First-principles data

GGA-PBE gives ScGaAl2N4 (space group P2/m) a mixing energy relative to ScAlN2 and GaAlN2 in the R-3m structure of 10.97 meV per atom.